Simulation summary

[HISS+SOC] stannite Cu2CdSiTe4 (space group I-42m), +3% (110) biaxial strain, out-of-plane dimension fixed: calculated min. direct gap = 1.246 eV, energy difference ΔE with respect to the unstrained lattice = 18.04 meV/atom, average in-plane stress (tensile positive) = 3.205 GPa
[PET-OMat-S (machine-learned potential)] CsLaS2 (space group R-3m): isotropic average of the lattice thermal conductivity tensor at 300 K = 2.476 W/mK, basal-plane (⊥ c) lattice thermal conductivity at T = 300 K = 2.864 W/mK, phonon thermal conductivity along the c-axis at 300 K = 1.701 W/mK, directionally averaged lattice thermal conductivity at 300 K without isotope scattering = 2.480 W/mK
[AFQMC] SnSiSe4 (space group I-4): cohesive energy (E_coh) = 3.551 eV atom⁻¹
[HSE03] TiMoC2 (space group R3m): average volume per atom = 10 Å³/atom
[LAK] LiTiCu4 (space group F-43m), at the lattice parameters of LiZrCu4: mean density of states in a window of roughly ±0.2 eV centred on EF = 0.712 states/eV per atom
[HSE06+BSE] Sr2HgO3 (space group R-3m): Eb (lowest direct exciton) = 1.180 eV, lowest bright exciton energy = 3.215 eV, refractive index at 589 nm including excitonic effects = 2.057
[DFT-LDA] InSbS3 (space group C2/m), +1% biaxial strain in the (100) plane: average volume per atom = 24 Å³/atom
[PET-MAD-S 1.6 (machine-learned potential)] Zr6N (space group P-31m) (remark: without LO-TO splitting): highest optical phonon frequency at Γ = 478 cm^-1
[WC] Rb2TaCl6 (space group Fm-3m): mean density of states in a window of roughly ±0.2 eV centred on EF = 1.062 states/eV per atom
[HSE] AgPS (space group Pnma): average volume per atom = 21 Å³/atom
[MACE-MPA-0 (machine-learned potential)] Hg2Cu3S3Te2 (space group R3m): min. optical phonon freq. at Γ (imag. as negative) = 18.88 cm^-1
[r²SCAN] CaZnCl4 (space group I41/a): average volume per atom = 23 Å³/atom